{"formula": "AlGaN2(010) (Pmc21) [wurtzite (10-10)] grown on SrIn2O4(001) (Pnma)", "xc": "r2SCAN+rVV10 with HSE06 band edges", "valence band offset of AlGaN2 with respect to SrIn2O4 [eV]": 0.976, "conduction band offset of AlGaN2 with respect to SrIn2O4 [eV]": 1.88}
{"formula": "Pt(100) (Fm-3m)/BeAl2O4(100) (Pnma)", "xc": "r2SCAN+rVV10", "remark": "this method failed a lab check: work of separation", "separation work [J m⁻²]": 1.98}
{"formula": "Au(100) (Fm-3m)/LiI(100) (Fm-3m), lattice match 2", "xc": "r2SCAN+rVV10", "shortest interatomic distance across the interface [Å]": 2.94, "potential step due to the interface dipole [eV]": 1.18}
{"formula": "InGaO3(11-20) (P63/mmc) grown on BaTiO3(110) (P4mm)", "xc": "r2SCAN+rVV10 with HSE06 band edges", "valence band offset of InGaO3 with respect to BaTiO3 [eV]": -0.582, "conduction band offset of InGaO3 with respect to BaTiO3 [eV]": -0.569}
{"formula": "zirconium disilicide", "sg": "Cmcm, no. 63", "xc": "DFT (r2SCAN)", "compression modulus [GPa]": 130}
{"formula": "Ba4As2O(101) (I4/mmm) grown on BaMg2As2(0001) (P-3m1)", "xc": "r2SCAN+rVV10 with HSE06 band edges", "valence band offset of Ba4As2O with respect to BaMg2As2 [eV]": 0.512, "conduction band offset of Ba4As2O with respect to BaMg2As2 [eV]": 0.0714}
{"formula": "R-3 BaSnF6(11-20) on R-3 ZnPdF6(12-32)", "xc": "r2SCAN+rVV10", "separation work [J m⁻²]": 0.545, "shortest interatomic distance across the interface [Å]": 1.95, "potential step due to the interface dipole [eV]": -0.624}
{"formula": "ScSb(100) (Fm-3m)/AgCoO2(10-10) (P63/mmc)", "xc": "r2SCAN+rVV10", "remark": "this method failed a lab check: work of separation", "separation work [J m⁻²]": 1.68}